According to LDA, triclinic Ga₂SSeTe₂Zn (P1) has a formation enthalpy of -0.5 eV atom⁻¹.